Calculated properties

HISS predicts that substitutional N on an O site near the amorphous Al2O3/amorphous InGaZn4O7 interface (2.2 angstroms inside the InGaZn4O7 (amorphous) from interface 1) (remark: one site in one model; shallow levels aren't counted; includes a wider rearrangement of the stack; a more oxidized form may be more stable) has a stable charge state q at EF = EV (amorphous InGaZn4O7) of 5 e and a q at EF = E_CBM of amorphous InGaZn4O7 of -1 e. TASK predicts that C on Hf's site near the interface of amorphous HfO2 on amorphous InGaZn4O7 (1.2 Å into the amorphous HfO2 from interface 1, at a site bonded to 5 O) (remark: one site in one model; shallow levels aren't counted; includes a wider rearrangement of the stack) has a stable charge state q at EF = EV (amorphous InGaZn4O7) of 2 e and a q at EF = E_CBM of amorphous InGaZn4O7 of 0.00 e.